{"formula": "AlGa", "sg": "R-3m", "xc": "MACE-MPA-0 (machine-learned potential)", "total energy with respect to the Amm2 structure [meV/atom]": -21.10}